DFT results

* Sn₃BaTe₄ in Cmmm, no. 65: r²SCAN with spin–orbit coupling (remark: The undoped crystal's own electrons and holes change the coefficient by 10 μV/K or more up to 10¹⁸ per cm³ at 600 K and up to 10¹⁹ at 900 K, and the second set's often at heavier doping and lower temperature too. Those values, of which some even have their sign reversed, hang on the gap, and on giving electrons and holes the same relaxation time. r2SCAN usually makes a gap too narrow. HSE06 gives these bands a gap of 0.41 eV) undoped thermopower at 300 K with ∇T along c 265 μV K⁻¹, undoped thermopower at 600 K with ∇T along c 136 μV K⁻¹, undoped thermopower at 900 K with ∇T along c 28 μV K⁻¹
* Ba₂SiTe₂S₂ in P2₁/m, no. 11: r²SCAN and r²SCAN+rVV10 static k value 10.6
* CaSn2S3 in P-3m1: r2SCAN hull distance 101 meV/atom, atomization energy per atom 3.96 eV/atom, crystal density 4.23 g cm⁻³, E_form (SOC) -1.035 eV/atom
* La3Au3Sb4 in I-43d, holes: HSE06 with spin–orbit coupling maximum S²σ/τ at 300 K 11 ×10¹⁰ W/(m K² s), maximum S²σ/τ at 600 K 24 ×10¹⁰ W/(m K² s), maximum S²σ/τ at 900 K 32 ×10¹⁰ W/(m K² s)
* yttrium gallium garnet (Y₃Ga₅O₁₂): r2SCAN (remark: without LO-TO splitting) highest phonon wavenumber at q = 0 (without LO–TO splitting) 750 1/cm
* Al₃O₃N in R-3m, no. 166: r2SCAN root-mean-square displacement of Al along one axis at 298 K 0.055 angstrom, root-mean-square displacement of O along one axis at 298 K 0.059 angstrom, root-mean-square displacement of N along one axis at 298 K 0.055 angstrom
* sodium yttrium oxide in C2/c, no. 15: r2SCAN nearest-neighbour bond length d(Y–O) 2.28 angstrom, nearest-neighbour bond length d(Na–O) 2.38 angstrom
* MnMg₂BiO₆ in Cmcm, no. 63: r²SCAN+U (remark: has imaginary modes) softest phonon mode frequency (negative if unstable) -59 1/cm, high-frequency edge of the phonon DOS 946 1/cm, maximum ω_LO(Γ) 936 1/cm
* 2H beta-copper(I) thiocyanate: r2SCAN elastic modulus c11 57.5 GPa, elastic modulus c12 33.7 GPa, elastic modulus c13 35.8 GPa, elastic modulus c33 222 GPa, elastic modulus c44 8.2 GPa
* In3HfF7 in Cm: r2SCAN (remark: signs depend on the cell's orientation) second-order NLO tensor element d33 11.1 pm/V, second-order NLO tensor element d13 -3.96 pm/V, second-order NLO tensor element d11 -2.17 pm/V, second-order NLO tensor element d12 -0.99 pm/V, second-order NLO tensor element d31 0.80 pm/V, second-order NLO tensor element d32 -0.06 pm/V
* MgBeO2 in Pna21: r2SCAN spontaneous polarization P_s 93.4 μC/cm², upper-bound estimate of the polarization reversal barrier E_b 134 meV/atom, polar well depth ΔE per atom (upper bound) 134 meV/atom, upper bound on the ideal switching field 39.8 MV/cm, excess energy of the non-polar reference phase over the polar crystal 134 meV/atom
* SnBe₂SiP₄ in I-4, no. 82: r2SCAN theoretical smallest valence-to-conduction band separation at the same k-point 1.55 eV, theoretical fundamental gap including spin–orbit effects 1.15 eV